{"formula": "rhombohedral Ba2Pt6GaSi", "sg": "R-3m", "xc": "r2SCAN meta-GGA", "average Bader volume of Ba [Å3]": 25.4, "average Bader volume of Pt [Å3]": 23.2, "average Bader volume of Ga [Å3]": 13.8, "average Bader volume of Si [Å3]": 9.4}
{"formula": "NdRu4P12 skutterudite", "xc": "r2SCAN meta-GGA", "average Bader volume of Nd [Å3]": 17.9, "average Bader volume of Ru [Å3]": 15.0, "average Bader volume of P [Å3]": 15.4}
{"formula": "tetragonal Ba2Pt4Ga3Bi", "sg": "P-4m2", "xc": "r2SCAN meta-GGA", "average Bader volume of Ba [Å3]": 24.3, "average Bader volume of Pt [Å3]": 25.9, "average Bader volume of Ga [Å3]": 15.6, "average Bader volume of Bi [Å3]": 23.8}
{"formula": "tetragonal Ta5MoMn4", "sg": "P4/mmm", "xc": "r2SCAN meta-GGA", "average Bader volume of Ta [Å3]": 14.8, "average Bader volume of Mo [Å3]": 16.9, "average Bader volume of Mn [Å3]": 14.0}
{"formula": "triclinic Sr6Co3ScO12", "sg": "P1", "xc": "r2SCAN+U", "average Bader volume of Sr [Å3]": 15.7, "average Bader volume of Co [Å3]": 7.9, "average Bader volume of Sc [Å3]": 8.8, "average Bader volume of O [Å3]": 13.0}
{"formula": "tetragonal Gd2Pd2Pb", "sg": "P4/mbm", "xc": "r2SCAN meta-GGA", "average Bader volume of Gd [Å3]": 17.9, "average Bader volume of Pd [Å3]": 24.0, "average Bader volume of Pb [Å3]": 30.7}
{"formula": "triclinic BaAg2Te2", "sg": "P-1", "xc": "r2SCAN+rVV10", "average Bader volume of Ag [Å3]": 22.7, "average Bader volume of Ba [Å3]": 28.8, "average Bader volume of Te [Å3]": 39.2}
{"formula": "orthorhombic Ni2RhPd", "sg": "Pmmm", "xc": "r2SCAN meta-GGA", "average Bader volume of Ni [Å3]": 10.7, "average Bader volume of Rh [Å3]": 14.5, "average Bader volume of Pd [Å3]": 14.9}
{"formula": "tetragonal SrTaRh2", "sg": "P4/mmm", "xc": "r2SCAN meta-GGA", "average Bader volume of Sr [Å3]": 18.1, "average Bader volume of Ta [Å3]": 13.4, "average Bader volume of Rh [Å3]": 23.2}
{"formula": "monoclinic La3CoSn3", "sg": "C2/m", "xc": "r2SCAN meta-GGA", "average Bader volume of La [Å3]": 26.1, "average Bader volume of Co [Å3]": 19.2, "average Bader volume of Sn [Å3]": 34.8}
{"formula": "hexagonal Ca3PdAl3Si2", "sg": "P-62m", "xc": "r2SCAN meta-GGA", "average Bader volume of Ca [Å3]": 13.4, "average Bader volume of Pd [Å3]": 31.7, "average Bader volume of Al [Å3]": 14.1, "average Bader volume of Si [Å3]": 33.2}
{"formula": "orthorhombic Sc2PdS", "sg": "Cmcm", "xc": "r2SCAN meta-GGA", "average Bader volume of Sc [Å3]": 11.1, "average Bader volume of Pd [Å3]": 26.5, "average Bader volume of S [Å3]": 24.8}